DFT results

We ran r2SCAN on ScTiC2 (space group R-3m) and found that its G-modulus is 122 GPa and its Young's modulus of elasticity is 307 GPa.
We ran the learned potential PET-MAD, at its own relaxed structure and not DFT's on hexagonal NaLiSe₂ (space group P6̄2m, #189) and found that its MLIP-relaxed volume is 23.16 Å³/atom, its formation energy ΔE_f with structures relaxed and evaluated by a machine-learned interatomic potential is -0.967 eV atom⁻¹ and its energy relative to competing phases from a machine-learning potential at its own optimized geometries is 83 meV per atom.
We ran the learned potential PET-MAD, at its own relaxed structure and not DFT's on orthorhombic Pt₂HgCd (space group Pnma, #62) and found that its MLIP-relaxed volume is 17.39 Å³/atom, its formation energy ΔE_f with structures relaxed and evaluated by a machine-learned interatomic potential is -0.198 eV atom⁻¹ and its energy relative to competing phases from a machine-learning potential at its own optimized geometries is 68 meV per atom.
When fergusonite LuNbO4 (space group C2/c) is calculated with DD-r2SCANH with spin-orbit coupling, the theoretical VBM–CBM gap is 6.0 eV.